Computed values

Sr6MnN5 (#193), evaluated at temperature T = 300 K by r²SCAN -> cutoff frequency for 50% of the phonon heat transport in 100 nm grains 64 cm-1, cutoff frequency for 90% of the phonon heat transport in 100 nm grains 181 cm-1
GaTaO4 (#12), evaluated at temperature T = 600 K by r²SCAN -> cutoff frequency for 50% of the phonon heat transport in 100 nm grains 75 cm-1, cutoff frequency for 90% of the phonon heat transport in 100 nm grains 358 cm-1
Mg2ZnRuO6 (R3), at 300 K by r²SCAN -> cutoff frequency for 50% of the phonon heat transport in 100 nm grains 72 cm-1, cutoff frequency for 90% of the phonon heat transport in 100 nm grains 226 cm-1
wurtzite-stannite Cu2ZnGeS4 (Pmn21), at 300 K by r²SCAN -> cutoff frequency for 50% of the phonon heat transport in 100 nm grains 54 cm-1, cutoff frequency for 90% of the phonon heat transport in 100 nm grains 116 cm-1
Zn2SnTe4 (#111), evaluated at temperature T = 300 K by r²SCAN+rVV10 -> cutoff frequency for 50% of the phonon heat transport in 100 nm grains 40 cm-1, cutoff frequency for 90% of the phonon heat transport in 100 nm grains 74 cm-1
IrSi3As2 (#1), evaluated at temperature T = 300 K by r²SCAN -> cutoff frequency for 50% of the phonon heat transport in 100 nm grains 81 cm-1, cutoff frequency for 90% of the phonon heat transport in 100 nm grains 130 cm-1
ZnAlAsSe (#160), evaluated at temperature T = 300 K by r²SCAN -> cutoff frequency for 50% of the phonon heat transport in 100 nm grains 77 cm-1, cutoff frequency for 90% of the phonon heat transport in 100 nm grains 157 cm-1
GeO2 (#122), evaluated at temperature T = 600 K by r²SCAN -> cutoff frequency for 50% of the phonon heat transport in 100 nm grains 78 cm-1, cutoff frequency for 90% of the phonon heat transport in 100 nm grains 218 cm-1
CaMo2O4 (Pmmn), at 600 K by r²SCAN+U -> cutoff frequency for 50% of the phonon heat transport in 100 nm grains 83 cm-1, cutoff frequency for 90% of the phonon heat transport in 100 nm grains 193 cm-1
Ba2AlTaO6 (Fm-3m), at 300 K by r²SCAN -> cutoff frequency for 50% of the phonon heat transport in 100 nm grains 94 cm-1, cutoff frequency for 90% of the phonon heat transport in 100 nm grains 335 cm-1
ZnAlPS (R3m), at 600 K by r²SCAN -> cutoff frequency for 50% of the phonon heat transport in 100 nm grains 97 cm-1, cutoff frequency for 90% of the phonon heat transport in 100 nm grains 214 cm-1
LaAlO3 (#74), evaluated at temperature T = 600 K by r²SCAN -> cutoff frequency for 50% of the phonon heat transport in 100 nm grains 261 cm-1, cutoff frequency for 90% of the phonon heat transport in 100 nm grains 512 cm-1
Ni2P5O15 (#13), evaluated at temperature T = 300 K by r²SCAN+U -> cutoff frequency for 50% of the phonon heat transport in 100 nm grains 68 cm-1, cutoff frequency for 90% of the phonon heat transport in 100 nm grains 188 cm-1
SmOF (R-3m), at 300 K by r²SCAN -> cutoff frequency for 50% of the phonon heat transport in 100 nm grains 98 cm-1, cutoff frequency for 90% of the phonon heat transport in 100 nm grains 218 cm-1
dolomite-type SrSn(BO3)2 (R-3), at 600 K by r²SCAN -> cutoff frequency for 50% of the phonon heat transport in 100 nm grains 80 cm-1, cutoff frequency for 90% of the phonon heat transport in 100 nm grains 196 cm-1
Cd2ZnSe3 (Imm2), at 300 K by r²SCAN+rVV10 -> cutoff frequency for 50% of the phonon heat transport in 100 nm grains 38 cm-1, cutoff frequency for 90% of the phonon heat transport in 100 nm grains 99 cm-1
melilite-type Ba2ZnGe2O7, evaluated at temperature T = 300 K by r²SCAN -> cutoff frequency for 50% of the phonon heat transport in 100 nm grains 47 cm-1, cutoff frequency for 90% of the phonon heat transport in 100 nm grains 316 cm-1
Mg3PtO2(BO3)2 (#12), evaluated at temperature T = 300 K by r²SCAN -> cutoff frequency for 50% of the phonon heat transport in 100 nm grains 146 cm-1, cutoff frequency for 90% of the phonon heat transport in 100 nm grains 289 cm-1
Sr3Si2B6O16 (#2), evaluated at temperature T = 600 K by r²SCAN -> cutoff frequency for 50% of the phonon heat transport in 100 nm grains 81 cm-1, cutoff frequency for 90% of the phonon heat transport in 100 nm grains 506 cm-1
Sr3Ta2O8 (#15), evaluated at temperature T = 600 K by r²SCAN -> cutoff frequency for 50% of the phonon heat transport in 100 nm grains 51 cm-1, cutoff frequency for 90% of the phonon heat transport in 100 nm grains 188 cm-1
CsErZnSe3 (#63), evaluated at temperature T = 300 K by r²SCAN+rVV10 -> cutoff frequency for 50% of the phonon heat transport in 100 nm grains 46 cm-1, cutoff frequency for 90% of the phonon heat transport in 100 nm grains 136 cm-1
CaSc2TiO6 (#146), evaluated at temperature T = 600 K by r²SCAN -> cutoff frequency for 50% of the phonon heat transport in 100 nm grains 88 cm-1, cutoff frequency for 90% of the phonon heat transport in 100 nm grains 238 cm-1
La2Te4SeS (Amm2), at 600 K by r²SCAN+rVV10 -> cutoff frequency for 50% of the phonon heat transport in 100 nm grains 69 cm-1, cutoff frequency for 90% of the phonon heat transport in 100 nm grains 120 cm-1
LiCrCl4 (#74), evaluated at temperature T = 300 K by r²SCAN+U -> cutoff frequency for 50% of the phonon heat transport in 100 nm grains 62 cm-1, cutoff frequency for 90% of the phonon heat transport in 100 nm grains 171 cm-1